DFT results

BaGa2(P2O7)2 [P-1] was studied in DFT-r2SCAN, where its elastic constant (C45) equals -0.2 GPa, its elastic constant (C46) equals -1.0 GPa and its elastic constant (C56) equals -2.3 GPa.
Within DFT-r2SCAN, Rb2NaCo(CN)6 [P21/c] is found to have an elastic constant (C44) of 8.2 GPa, an elastic constant (C55) of 5.7 GPa, an elastic constant (C66) of 11.1 GPa, an elastic constant (C15) of -0.1 GPa, an elastic constant (C25) of 0.9 GPa and an elastic constant (C35) of 0.1 GPa.
Within DFT-r2SCAN, Hf2MnCo5B2 [P4/mbm] is found to have an elastic constant (C11) of 376 GPa, an elastic constant (C12) of 113 GPa, an elastic constant (C13) of 147 GPa, an elastic constant (C33) of 370 GPa, an elastic constant (C44) of 157 GPa and an elastic constant (C66) of 125 GPa.
Within DFT-r2SCAN, ScHfPd2 [Fm-3m] is found to have an elastic constant (C11) of 176 GPa, an elastic constant (C12) of 123 GPa and an elastic constant (C44) of 45.0 GPa.
Within DFT-r2SCAN, Cu2HfTeSe2 [C2/m] is found to have an elastic constant (C44) of 19.5 GPa, an elastic constant (C55) of 20.4 GPa, an elastic constant (C66) of 22.4 GPa, an elastic constant (C15) of 15.7 GPa, an elastic constant (C25) of 6.2 GPa and an elastic constant (C35) of 7.4 GPa.
Mg2Cu2Al3 [C2/m] was studied in DFT-r2SCAN, where its elastic constant (C46) equals 7.3 GPa.
Within DFT-r2SCAN, Tb3Rh3Ga8 [Immm] is found to have an elastic constant (C11) of 185 GPa, an elastic constant (C12) of 74.6 GPa, an elastic constant (C13) of 67.0 GPa, an elastic constant (C22) of 154 GPa, an elastic constant (C23) of 76.8 GPa and an elastic constant (C33) of 175 GPa.
Within DFT-r2SCAN, Ba2ZrNbO6 [Fm-3m] is found to have an elastic constant (C11) of 333 GPa, an elastic constant (C12) of 93.9 GPa and an elastic constant (C44) of 82.5 GPa.
W2O2(PO4)(P2O7) [P-1] was studied in r2SCAN+U, where its elastic constant (C24) equals 18.4 GPa, its elastic constant (C25) equals 6.4 GPa, its elastic constant (C26) equals 3.6 GPa, its elastic constant (C34) equals 15.1 GPa, its elastic constant (C35) equals 2.7 GPa and its elastic constant (C36) equals -0.2 GPa.
Within r2SCAN+rVV10, C10H7BrClNO [P-1] is found to have an elastic constant (C45) of 1.1 GPa, an elastic constant (C46) of -3.1 GPa and an elastic constant (C56) of 0.3 GPa.
Within DFT-r2SCAN, In2TiO5 (indium titanate) [Cmcm] is found to have an elastic constant (C11) of 254 GPa, an elastic constant (C12) of 155 GPa, an elastic constant (C13) of 122 GPa, an elastic constant (C22) of 278 GPa, an elastic constant (C23) of 97.9 GPa and an elastic constant (C33) of 254 GPa.
Within DFT-r2SCAN, Ca2RhPd3Sn4 [P-4m2] is found to have an elastic constant (C11) of 106 GPa, an elastic constant (C12) of 58.8 GPa, an elastic constant (C13) of 85.6 GPa, an elastic constant (C33) of 135 GPa, an elastic constant (C44) of 26.7 GPa and an elastic constant (C66) of 18.0 GPa.
Within DFT-r2SCAN, V4Mn5Zn [P4/mmm] is found to have an elastic constant (C11) of 171 GPa, an elastic constant (C12) of 60.4 GPa, an elastic constant (C13) of 45.3 GPa, an elastic constant (C33) of 235 GPa, an elastic constant (C44) of 82.8 GPa and an elastic constant (C66) of 93.1 GPa.
AgZnCoF6 [Cc] was studied in r2SCAN+U, where its elastic constant (C11) equals 109 GPa, its elastic constant (C12) equals 74.1 GPa, its elastic constant (C13) equals 40.5 GPa, its elastic constant (C22) equals 107 GPa, its elastic constant (C23) equals 40.1 GPa and its elastic constant (C33) equals 46.8 GPa.
Within r2SCAN+U, La2Co2O5 [Pnma] is found to have an elastic constant (C44) of 42.9 GPa, an elastic constant (C55) of 56.2 GPa and an elastic constant (C66) of 40.1 GPa.
1:2 ordered perovskite barium magnesium tantalate was studied in DFT-r2SCAN, where its elastic constant (C11) equals 275 GPa, its elastic constant (C12) equals 85.4 GPa, its elastic constant (C13) equals 75.9 GPa, its elastic constant (C33) equals 288 GPa, its elastic constant (C44) equals 81.9 GPa and its elastic constant (C14) equals 13.4 GPa.
SrRh2Sb2 [C2/m] was studied in DFT-r2SCAN, where its elastic constant (C11) equals 151 GPa, its elastic constant (C12) equals 68.0 GPa, its elastic constant (C13) equals 51.3 GPa, its elastic constant (C22) equals 126 GPa, its elastic constant (C23) equals 39.1 GPa and its elastic constant (C33) equals 99.5 GPa.
Within DFT-r2SCAN, Sc3ZrC2S2 [P3m1] is found to have an elastic constant (C11) of 282 GPa, an elastic constant (C12) of 74.6 GPa, an elastic constant (C13) of 71.1 GPa, an elastic constant (C33) of 288 GPa, an elastic constant (C44) of 103 GPa and an elastic constant (C14) of -3.2 GPa.
Within DFT-r2SCAN, Ca6Co(CN2)2N3 [P21212] is found to have an elastic constant (C44) of 13.6 GPa, an elastic constant (C55) of 39.0 GPa and an elastic constant (C66) of 41.3 GPa.
Within DFT-r2SCAN, ZrSnO4 [Cmmm] is found to have an elastic constant (C44) of 89.0 GPa, an elastic constant (C55) of 107 GPa and an elastic constant (C66) of 38.2 GPa.
Within r2SCAN+rVV10, HgReO4 (mercury(I) perrhenate) [P21/c] is found to have an elastic constant (C11) of 36.4 GPa, an elastic constant (C12) of 18.3 GPa, an elastic constant (C13) of 17.3 GPa, an elastic constant (C22) of 31.6 GPa, an elastic constant (C23) of 22.3 GPa and an elastic constant (C33) of 66.4 GPa.
Within DFT-r2SCAN, V2Pd3Pt [Pmm2] is found to have an elastic constant (C44) of 120 GPa, an elastic constant (C55) of 50.6 GPa and an elastic constant (C66) of 122 GPa.
Within DFT-r2SCAN, Ca4FeNi2C5 [C2/m] is found to have an elastic constant (C46) of 1.9 GPa.
C6H14N4O2 [C2/c] was studied in r2SCAN+rVV10, where its elastic constant (C44) equals 6.6 GPa, its elastic constant (C55) equals 6.9 GPa, its elastic constant (C66) equals 31.5 GPa, its elastic constant (C15) equals 2.1 GPa, its elastic constant (C25) equals 6.4 GPa and its elastic constant (C35) equals -9.8 GPa.
Ni2FeSe4 [C2/m] was studied in DFT-r2SCAN, where its elastic constant (C11) equals 98.5 GPa, its elastic constant (C12) equals 43.3 GPa, its elastic constant (C13) equals 43.5 GPa, its elastic constant (C22) equals 130 GPa, its elastic constant (C23) equals 51.4 GPa and its elastic constant (C33) equals 126 GPa.
TaSe2 (tantalum diselenide) [R-3m] was studied in r2SCAN+rVV10, where its elastic constant (C11) equals 141 GPa, its elastic constant (C12) equals 26.0 GPa, its elastic constant (C13) equals 11.1 GPa, its elastic constant (C33) equals 50.6 GPa, its elastic constant (C44) equals 7.8 GPa and its elastic constant (C14) equals -0.4 GPa.
Within DFT-r2SCAN, Pd5Si [C2/m] is found to have an elastic constant (C44) of 70.3 GPa, an elastic constant (C55) of 33.8 GPa, an elastic constant (C66) of 53.6 GPa, an elastic constant (C15) of -1.3 GPa, an elastic constant (C25) of 24.0 GPa and an elastic constant (C35) of -2.1 GPa.
C8H15AlN4O8P2 [P-1] was studied in r2SCAN+rVV10, where its elastic constant (C44) equals 9.5 GPa, its elastic constant (C55) equals 10.6 GPa, its elastic constant (C66) equals 10.4 GPa, its elastic constant (C14) equals -1.5 GPa, its elastic constant (C15) equals 2.1 GPa and its elastic constant (C16) equals -3.7 GPa.
Ba5Mg18Si13 [P-62m] was studied in DFT-r2SCAN, where its elastic constant (C11) equals 109 GPa, its elastic constant (C12) equals 28.1 GPa, its elastic constant (C13) equals 23.3 GPa, its elastic constant (C33) equals 110 GPa and its elastic constant (C44) equals 39.1 GPa.
Cu2CdB2O6 [P21/c] was studied in DFT-r2SCAN, where its elastic constant (C11) equals 95.5 GPa, its elastic constant (C12) equals 66.1 GPa, its elastic constant (C13) equals 89.3 GPa, its elastic constant (C22) equals 240 GPa, its elastic constant (C23) equals 97.4 GPa and its elastic constant (C33) equals 183 GPa.
Cu5Si (pentacopper silicide) [Amm2] was studied in DFT-r2SCAN, where its elastic constant (C11) equals 288 GPa, its elastic constant (C12) equals 118 GPa, its elastic constant (C13) equals 96.9 GPa, its elastic constant (C22) equals 193 GPa, its elastic constant (C23) equals 156 GPa and its elastic constant (C33) equals 235 GPa.
KCdSb [P4/nmm] was studied in r2SCAN+rVV10, where its elastic constant (C11) equals 58.9 GPa, its elastic constant (C12) equals 11.4 GPa, its elastic constant (C13) equals 16.3 GPa, its elastic constant (C33) equals 42.1 GPa, its elastic constant (C44) equals 9.9 GPa and its elastic constant (C66) equals 17.0 GPa.